{"formula": "In2Mg2La2Ba", "sg": "R-3m", "xc": "r²SCAN", "spectral reflectance R(λ) at 450 nm [%]": 58, "spectral reflectance R(λ) at 550 nm [%]": 58, "spectral reflectance R(λ) at 633 nm [%]": 59, "spectral reflectance R(λ) at 650 nm [%]": 58}
{"formula": "Sc5Rh6Al", "sg": "Immm", "xc": "r²SCAN", "ρλ product along the least favorable axis [×10⁻¹⁶ Ω m²]": 27.5}